{"compound": "TbCu2Si2", "space_group": "I4/mmm", "method": "r²SCAN", "mean interband ε2 from 800 to 2500 nm": 17}
{"compound": "YSc3Rh4", "space_group": "R-3m", "method": "r²SCAN", "mean interband ε2 from 800 to 2500 nm": 37}
{"compound": "SrPd4Pt2", "space_group": "I4/mmm", "method": "r²SCAN", "mean interband ε2 from 800 to 2500 nm": 33}
{"compound": "Pt2AgZn2", "space_group": "P4/mbm", "method": "r²SCAN", "mean interband ε2 from 800 to 2500 nm": 29}
{"compound": "Sr2Cu4GeAs3", "space_group": "P-4m2", "method": "r²SCAN", "mean interband ε2 from 800 to 2500 nm": 26}
{"compound": "LaPaPt2Ge2", "space_group": "P-3m1", "method": "r²SCAN", "mean interband ε2 from 800 to 2500 nm": 31}
{"compound": "TiVAs", "space_group": "Pnma", "method": "r²SCAN", "mean interband ε2 from 800 to 2500 nm": 41}
{"compound": "CaPdSn2", "space_group": "P21/m", "method": "r²SCAN", "mean interband ε2 from 800 to 2500 nm": 21}
{"compound": "MAX-phase Nb2GeC", "method": "r²SCAN", "mean interband ε2 from 800 to 2500 nm": 34}
{"compound": "Zr3PdPt2In2Al", "space_group": "Amm2", "method": "r²SCAN", "mean interband ε2 from 800 to 2500 nm": 25}
{"compound": "Ba2PdAuBi2", "space_group": "P-6m2", "method": "r2SCAN+rVV10", "mean interband ε2 from 800 to 2500 nm": 11}
{"compound": "Pd7GaGe2", "space_group": "I4/mmm", "method": "r²SCAN", "mean interband ε2 from 800 to 2500 nm": 39}